Simulation summary

[PBE+D3(BJ)] AsHg2I (R3m), two-dimensional (2D) nanosheet, 1 layer: density of states within about 0.2 eV of the Fermi level = 0.071 states/eV per atom
[PBEsol] Bi2NiPd (P-3m1): density of states within about 0.2 eV of the Fermi level = 0.577 states/eV per atom, mean Fermi velocity = 6.659 10⁵ m/s, shear modulus (Hill average) = 34.50 GPa, Young's modulus (Hill average) = 93.40 GPa, elastic constant C11 = 142.3 GPa, elastic constant C12 = 83.59 GPa
[PBEsol] ThCr2Si2-type As2BaRh2(101) surface, 11.5 Å film: density of states within about 0.2 eV of the Fermi level = 0.519 states/eV per atom
[r2SCAN] Ge2Na6Zn(010) surface (C2/m), 10.4 Å film: density of states within about 0.2 eV of the Fermi level = 0.198 states/eV per atom
[PBEsol] Fe3CoNi3 (Imm2), (100) surface, 4.9 Å film: density of states within about 0.2 eV of the Fermi level = 1.226 states/eV per atom, spin polarisation near the Fermi level = -61.80 %, largest spin moment on one atom = 2.896 μB
[r2SCAN] CoGeRuSi(100) surface (P21), 13.9 Å film: density of states within about 0.2 eV of the Fermi level = 0.366 states/eV per atom, spin polarisation near the Fermi level = -12.35 %, largest spin moment on one atom = 1.001 μB
[LDA] B2Fe3Mn(110) surface (Fmm2), 3.5 Å film: density of states within about 0.2 eV of the Fermi level = 1.029 states/eV per atom, spin polarisation near the Fermi level = -12.50 %, largest spin moment on one atom = 2.214 μB
[PBE] In (indium metal) (R-3m), (0001) slab, 5.7 Å film (remark: doubtful: the k-mesh, or the interpolation on it, may be too coarse): density of states within about 0.2 eV of the Fermi level = 0.726 states/eV per atom
[LDA] CoPRe(010) surface (Pnma), 7.6 Å film: density of states within about 0.2 eV of the Fermi level = 0.948 states/eV per atom
[PBEsol] AlMn2SbY2(010) surface (Amm2), 3.9 Å film: density of states within about 0.2 eV of the Fermi level = 0.897 states/eV per atom, spin polarisation near the Fermi level = -25.89 %, largest spin moment on one atom = 3.316 μB
[PBE] MoC (molybdenum monocarbide) (F-43m), (110) slab, 8.2 Å film: density of states within about 0.2 eV of the Fermi level = 0.607 states/eV per atom
[r2SCAN] NiY, film with its surfaces parallel to the (001) planes, about 11 Å thick, with Cr for the outermost Ni: density of states within about 0.2 eV of the Fermi level = 0.799 states/eV per atom, spin polarisation near the Fermi level = -0.91 %, largest spin moment on one atom = 3.787 μB